Compound & Space group & Functional & CBM effective mass [m_0] \\
\hline
magnesium cadmium mercury telluride (Mg$_{3}$CdHg$_{2}$Te$_{6}$) & Pm & PW91 & 0.06 \\
yttrium lutetium oxide (YLuO$_{3}$) & R-3c & r2SCAN & 0.49 \\